Calculated properties

At the rev-vdW-DF2 level, a sheet of 1T-TaS2 (space group P-3m1) (4 layers) shows a density of states within about 0.2 eV of the Fermi level of 0.501 states/eV per atom. At the DFT (PBE) level, cubic barium metastannate (space group No. 221) shows a formation energy of -2.12 eV/atom. According to DFT (PBE), the (010) face of TiVSi4 (space group No. 11) (7.1 Å thick layer) has a surface energy of 1.45 J/m2. According to r2SCAN meta-GGA, MnNiTi2O6 (space group No. 146) (remark: not the ground state) has a calculated band gap of 1.27 eV.